We ran r2SCAN with half a core hole on an O atom (neighbours Ga at 1.88 Å (which has 5 O), Zn at 1.92 Å (4 O), In at 2.07 Å (5 O)) in amorphous oxide with a metal composition of In:Ga:Zn = 4:1:1 (1 eV broadening applied, energies calibrated with the experimental ZnO peak, for defect-free quenched realization 5 after reorganising to a lower-energy structure) (remark: such values missed their lab check; a learned potential made the glass) and found that its O K-edge absorption threshold (taken at a cross-section of 0.25 Mb) is 531.52 eV, its center of gravity of the O K-edge absorption from 528 to 548 eV is 539.09 eV, its 1st peak energy in O K-XANES (of 4 peaks) is 534.8 eV, its O K-edge XAS peak position (peak 2 of 4) is 540.0 eV, its hν at O K-edge XAS peak 3 of 4 is 542.7 eV and its position of the 4th of 4 absorption peaks at the O K edge is 544.9 eV.